| compound | symmetry | functional | average DOS within approximately ±0.2 eV of the Fermi level [states/eV per atom] | ⟨vF⟩ [10⁵ m/s] |
|---|---|---|---|---|
| LaPdCuCd | R3m, No. 160 | GGA-PBEsol | 0.549 | 5.068 |